crystal, theory, remark, result
CH3C(C)C(C)CH(ads) on Ru(10-11), rev-vdW-DF2, -, minimum bond length from adsorbed-species carbon to surface ruthenium 2.01 Å; longest C-C bond length in the adsorbate 1.50 Å
vacancy of W in free-standing monolayer WSSe (Janus 2H), rev-vdW-DF2, such values missed their lab check, transition level ε(0/+1) measured from the VBM -0.12 eV; transition level ε(0/+1) measured down from the CBM 1.87 eV; (+1/0) transition level referenced to vacuum -5.76 eV; transition level ε(-1/0) measured from the VBM 1.02 eV; transition level ε(-1/0) measured down from the CBM 0.72 eV; (0/-1) transition level referenced to vacuum -4.62 eV